First-principles data

Task: estimate the r²SCAN+rVV10 result for the reaction HfCl4 → HfCl3* + Cl* at a full inhibitor layer of thiophene (bound by thiophene → C4H4S*; 2.5 per nm²), less one molecule per cell, on clean Ru(0001) (simulation cell cross-section 1.57 nm²) (remark: an unconfirmed saddle).
Answer: Bader charge of the reacting Hf atom at the transition state 2.11 e and Bader charge of the reacting Cl atom at the transition state -0.53 e

Q: What does PBEsol ΔSCF on r²SCAN+rVV10 geometries give for a Si atom (in Cl3Si; bonded to 3 Cl, and to O of the surface) of reacted SiCl4 (split into Cl3Si (on O) and Cl (on Si)) on dried a-SiO2 with strained, exposed Si atoms and 1.4 free OH groups per nm² (coverage = 0.69/nm2) (remark: not checked against measurements; one small patch, and a learned potential made the glass; the surface is metastable, as it has a lower form; other products may be lower)?
A: The Si 2p3/2 CLS relative to Si coordinated to 4 Cl in an isolated SiCl4 molecule is -0.78 eV.

Q: What does PBEsol give for polar orthorhombic (Pca21) HfO2 with Sm on 6.25% of the cation sites and compensating vacancies on 1.56% of the O sites (stress-free, one quasi-random Hf30Sm2O63 cell, uniform polarization reversal with oxygen crossing the cation planes, through Pbcm) (remark: the same calculation in r2SCAN+rVV10 missed its lab check; real films switch at far lower fields)?
A: The Ec,int from the path's maximum slope, forward direction is 18.3 MV/cm and the intrinsic Ec from the steepest slope of the path (backward) is 18.3 MV/cm.

Q: What does DD-PBE0 + transition-state theory with r²SCAN prefactors give for O-site vacancy in amorphous quaternary In–Ga–Zn–O, In:Ga:Zn = 1:4:1 (174-atom supercell, sample 4) (remark: a learned potential made the glass; not checked against measurements)?
A: The effective activation energy of defect diffusion, charge state +2, 100 to 400 °C is 1.10 eV and the log D0 (base 10, D0 in cm²/s) from the Arrhenius relation D = D0 exp(-Ea/kT), q = +2, 100 to 400 °C is -1.2.

Q: What does PBEsol give for a 6-atom Pd cluster on CH3-terminated Si(111), with one CH3 per top-layer Si atom (lowest-energy isomer identified, without surface reaction) (remark: the same calculation in r2SCAN+rVV10 missed its lab check; may include a change of the surface itself; an atom lies within the surface; includes the cost of raising sunken adatoms to the surface; rests on an intact structure that is metastable against reacting with the surface)?
A: The energy gain per atom on clustering of isolated adatoms (positive if clustering is favourable) is -1.30 eV and the dissociation energy for loss of one atom as an isolated adatom is -0.94 eV.

Q: What does LAK + Boltzmann transport with a constant mean free path give for bcc niobium metal (r²SCAN geometry) (remark: not checked against measurements)?
A: The orbital magnetoresistance with the field perpendicular to the current (three-axis average, field × mean free path = 100 T nm) is 0.17 %, the orbital magnetoresistance with the field perpendicular to the current (three-axis average, field × mean free path = 1000 T nm) is 9.0 %, the longitudinal orbital magnetoresistance Δρ/ρ at Bℓ = 100 T nm, averaged over three axes is 0.082 % and the longitudinal orbital magnetoresistance Δρ/ρ at Bℓ = 1000 T nm, averaged over three axes is 2.9 %.

Task: estimate the PBEsol result for the [1-11]-oriented step edge on the (110) face of tungsten (Im-3m, No. 229) (vicinal model: unreconstructed (3 2 -1), single-height steps, terrace width = 6.4 Å) (remark: such dipoles came out smaller than the few measured ones).
Answer: step dipole per period along the edge (positive values lower the work function) 0.186 D

Q: What does PBEsol on r²SCAN geometries give for the recoil ejection of Cl from the surface of β-Si3N4(0001) with 6.0 NH2 and 6.0 NH per nm², then modified (NH2 replaced by Cl: 0.7 per nm²) (Cl recoil perpendicular to and away from the surface, site 0.48 Å below the outermost atom, 1 Cl–Si surface bond, cell area 1.50 nm², 0 K) (remark: not checked against measurements)?
A: The ΔE for removal of neutral Cl to infinity (all atoms frozen) is 5.19 eV.

Task: estimate the r²SCAN+rVV10 result for Rh/Rh(111), single adatom (without surface reaction) (remark: this method missed its lab check; the slab's magnetism may be an artefact).
Answer: adsorption energy relative to the isolated gas-phase atom (positive = exothermic) 4.17 eV

Task: estimate the transition-state theory with Eckart tunneling on PW6B95-D3(BJ)//ωB97X-D3(BJ) result for the homogeneous gas reaction in which SiF4 and AlH(CH3)2 swap ligands to yield SiHF3 and Al(CH3)2F (remark: not checked against measurements; overstated, as the saddle lies below the reactants).
Answer: log₁₀[k∞(100 °C)/(cm³ molec⁻¹ s⁻¹)] -12.0, log₁₀[k∞(200 °C)/(cm³ molec⁻¹ s⁻¹)] -12.5, log₁₀[k∞(300 °C)/(cm³ molec⁻¹ s⁻¹)] -12.8 and log₁₀[k∞(400 °C)/(cm³ molec⁻¹ s⁻¹)] -13.0

Q: What does LAK on r²SCAN geometries give for an In atom (bonded to 5 O at 2.07 to 2.26 Å) in amorphous InGaZnO4 (defect-free quenched configuration #7) (remark: such values missed their lab check, which had only other elements; a learned potential made the glass)?
A: The ¹¹⁵In quadrupolar coupling constant C_Q is -168 MHz.

Q: What does r²SCAN+rVV10 give for In-doped wurtzite GaN with In on 33.3% of cation sites ((0001) film, -1% biaxial strain, one Ga32In16N48 SQS) (remark: the same calculation in HSE06 missed its lab check)?
A: The calculated energy band gap (counting any defect levels) is 1.3 eV.